First-principles data

* Hg4Se3IF (#215): r²SCAN+rVV10 density 7.61 g/cm³, energy above competing phases 85 meV/atom, cohesive energy 1.94 eV/atom, states at Fermi level 0.00 per eV per atom
* Pd5CoSi2 (#81): r²SCAN formation energy -0.48 eV/atom
* Zr5O3 (P-62m): r²SCAN density 6.63 g/cm³, energy above competing phases 91 meV/atom, cohesive energy 6.75 eV/atom
* ZnGaAlAs2S (P3m1), (01-13) surface: r²SCAN surface energy 0.79 J/m2